| Crystal | System | Functional | Remark | Result |
|---|---|---|---|---|
| parallel bilayer of H-MoTe2 midway between AbA BcB and AbA CaC stacking | +1% in-plane biaxial strain, sites labeled bottom to top, uppercase for anions and lowercase for cations | optB86b-vdW | not checked against measurements; sensitive to the choice of valence shells | energy difference ΔE with respect to the AbA BcB stacking order 23.38 meV per unit cell; interlayer distance between facing atomic planes 3.573 angstrom |
| 0°-aligned WSe2 homobilayer with a lateral offset midway between those of AbA BcB and AbA CaC stacking | -1% in-plane biaxial strain, sites labeled bottom to top, uppercase for anions and lowercase for cations | optB86b-vdW | not checked against measurements; sensitive to the choice of valence shells | energy difference ΔE with respect to the AbA BcB stacking order 15.10 meV per unit cell; interlayer distance between facing atomic planes 3.327 angstrom |
| bilayer of WSSe (S-W-Se from the bottom) on MoSSe (Se-Mo-S from the bottom) in AbA AbA stacking | site order bottom to top, uppercase = anion, coherently strained layers | r2SCAN+rVV10 | not checked against measurements | energy difference ΔE with respect to the AbA BcB stacking order 72.61 meV per unit cell; interlayer distance between facing atomic planes 3.713 angstrom; potential step (top vacuum minus bottom vacuum) -8.8 mV |
| bilayer of WSSe (S-W-Se from the bottom) in AbA CaC stacking | stacking sequence read from the bottom up, capital letters denote anions | r2SCAN+rVV10 | not checked against measurements | energy difference ΔE with respect to the AbA BcB stacking order 5.41 meV per unit cell; potential step (top vacuum minus bottom vacuum) 1415.6 mV; interlayer charge transfer (electrons moved from the lower to the upper layer) 0.59 ×10¹² cm⁻² |
| 0°-aligned MoS2 homobilayer with a lateral offset midway between those of AbA BcB and AbA CaC stacking | +1% in-plane biaxial strain, sites labeled bottom to top, uppercase for anions and lowercase for cations | rev-vdW-DF2 | not checked against measurements; sensitive to the choice of valence shells | energy difference ΔE with respect to the AbA BcB stacking order 16.88 meV per unit cell; interlayer distance between facing atomic planes 3.123 angstrom |
| AA-stacked bilayer MoSe2 (parallel, AbA AbA) | -4% in-plane biaxial strain, sites labeled bottom to top, uppercase for anions and lowercase for cations | HSE06-D3(BJ) on r2SCAN+rVV10 geometries | not checked against measurements; sensitive to the layer spacing, which this method didn't relax | energy difference ΔE with respect to the AbA BcB stacking order 123.29 meV per unit cell |
| 1L H-WSTe (S-W-Te, S side down) on 1L WSe2 in the AbA CaC configuration | site order bottom to top, uppercase = anion, coherently strained layers | optB86b-vdW | not checked against measurements; sensitive to the choice of valence shells | energy difference ΔE with respect to the AbA BcB stacking order 7.71 meV per unit cell; interlayer distance between facing atomic planes 3.103 angstrom |
| WSSe/WSe2 heterobilayer with AbA CaC stacking (WSSe on top, S-W-Se from bottom to top) | site order bottom to top, uppercase = anion, coherently strained layers | rev-vdW-DF2 | not checked against measurements; sensitive to the choice of valence shells | energy difference ΔE with respect to the AbA BcB stacking order 7.56 meV per unit cell; interlayer distance between facing atomic planes 3.121 angstrom |